Computed values

BaZnO2 [P3121], (01-12) surface by DD-RSH-CAM, as a correction to r2SCAN => ionisation energy (DD-RSH-CAM) 6.85 eV, DD-RSH-CAM electron affinity 1.41 eV
K2Sr8Te9 (0001) surface [R-3m] by DD-RSH-CAM, as a correction to r2SCAN+rVV10 => ionisation energy (DD-RSH-CAM) 1.85 eV, DD-RSH-CAM electron affinity -1.14 eV
K2LaTh5O11N (001) surface [P2_1/m] by DD-RSH-CAM, as a correction to r2SCAN => ionisation energy (DD-RSH-CAM) 1.95 eV, DD-RSH-CAM electron affinity -3.02 eV
BaBON (11-20) surface [R-3c] by DD-RSH-CAM, as a correction to r2SCAN (remark: the crystal distorts in a learned potential) => ionisation energy (DD-RSH-CAM) 2.91 eV, DD-RSH-CAM electron affinity -2.28 eV
CaMoS4 (001) surface [C2/m] by DD-RSH-CAM, as a correction to r2SCAN+rVV10 => ionisation energy (DD-RSH-CAM) 7.39 eV, DD-RSH-CAM electron affinity 4.92 eV
UO2Cl2 (uranyl chloride) [Pnma], (101) facet by DD-RSH-CAM, with the vacuum from r2SCAN+rVV10 => ionisation energy (DD-RSH-CAM) 9.39 eV, DD-RSH-CAM electron affinity 4.11 eV
wurtzite-derived Mg2PN3 (100) surface, atoms: as cut by DD-RSH-CAM, as a correction to r2SCAN+rVV10 => ionisation energy (DD-RSH-CAM) 4.16 eV, DD-RSH-CAM electron affinity -1.90 eV
RbNaLi6Si8O20 (001) surface [C2/m] by DD-RSH-CAM, as a correction to r2SCAN+rVV10 => ionisation energy (DD-RSH-CAM) 8.08 eV, DD-RSH-CAM electron affinity -0.95 eV
BiInF8 (001) surface [C2/m] by DD-RSH-CAM, as a correction to r2SCAN+rVV10 (remark: the crystal distorts in a learned potential) => ionisation energy (DD-RSH-CAM) 15.24 eV, DD-RSH-CAM electron affinity 5.90 eV
TlMgF3 [Pm-3m], (100) surface by DD-RSH-CAM, as a correction to r2SCAN+rVV10 => ionisation energy (DD-RSH-CAM) 7.19 eV, DD-RSH-CAM electron affinity 0.60 eV
BSe [P63mc], (0001) surface by DD-RSH-CAM, as a correction to r2SCAN+rVV10 => ionisation energy (DD-RSH-CAM) 5.21 eV, DD-RSH-CAM electron affinity 2.52 eV
FeZr4Ru3Te4 (100) surface [P-43m] by DD-RSH-CAM, as a correction to r2SCAN+rVV10 => ionisation energy (DD-RSH-CAM) 3.90 eV, DD-RSH-CAM electron affinity 2.45 eV
TlIn2Ga2O6(AsO4) [R-3], (0001) facet by DD-RSH-CAM, as a correction to r2SCAN+rVV10 => ionisation energy (DD-RSH-CAM) 12.27 eV, DD-RSH-CAM electron affinity 8.65 eV
AlV(P2O7)2 (-111) surface [P-1] by DD-RSH-CAM, as a correction to r2SCAN+rVV10 (remark: about 0.3 eV less on a face of like energy) => ionisation energy (DD-RSH-CAM) 12.58 eV, DD-RSH-CAM electron affinity 8.43 eV
W6Mo3Se26S16 [P3], (0001) surface by DD-RSH-CAM, as a correction to r2SCAN+rVV10 => ionisation energy (DD-RSH-CAM) 5.77 eV, DD-RSH-CAM electron affinity 3.71 eV
ZnAl2SiN4 (110) surface [Pmn2_1] by DD-RSH-CAM, as a correction to r2SCAN => ionisation energy (DD-RSH-CAM) 7.09 eV, DD-RSH-CAM electron affinity 1.07 eV
Cs2Li2SeS [Pmma], (110) surface by DD-RSH-CAM, as a correction to r2SCAN => ionisation energy (DD-RSH-CAM) 4.74 eV, DD-RSH-CAM electron affinity 0.34 eV
Rb2LiY4CuTa8O28 (100) surface [C2] by DD-RSH-CAM, as a correction to r2SCAN => ionisation energy (DD-RSH-CAM) 4.90 eV, DD-RSH-CAM electron affinity 0.05 eV
CsMgSiTe3 (0001) surface [P-31m] by DD-RSH-CAM, as a correction to r2SCAN+rVV10 => ionisation energy (DD-RSH-CAM) 2.44 eV, DD-RSH-CAM electron affinity -0.56 eV
RbKPdTeO5 (001) surface [Pmmn] by DD-RSH-CAM, as a correction to r2SCAN => ionisation energy (DD-RSH-CAM) 4.25 eV, DD-RSH-CAM electron affinity -1.17 eV
RbLaSi2Te2O12 (0001) surface [P312] by DD-RSH-CAM, as a correction to r2SCAN+rVV10 => ionisation energy (DD-RSH-CAM) 7.38 eV, DD-RSH-CAM electron affinity -0.19 eV
hexagonal lanthanum(III) oxide (01-11) surface by DD-RSH-CAM, as a correction to r2SCAN (remark: about 0.5 eV more on a face of like energy) => ionisation energy (DD-RSH-CAM) 6.54 eV, DD-RSH-CAM electron affinity 0.22 eV [lab value: La2O3 (P-3m1): electron affinity 1.9 eV]
GaClF2 (001) surface [P-1] by DD-RSH-CAM, as a correction to r2SCAN+rVV10 => ionisation energy (DD-RSH-CAM) 10.43 eV, DD-RSH-CAM electron affinity 3.04 eV
Rb4Sn2Te7 (111) surface [C2/c] by DD-RSH-CAM, as a correction to r2SCAN+rVV10 (remark: about 0.4 eV more on a face of like energy) => ionisation energy (DD-RSH-CAM) 5.20 eV, DD-RSH-CAM electron affinity 2.84 eV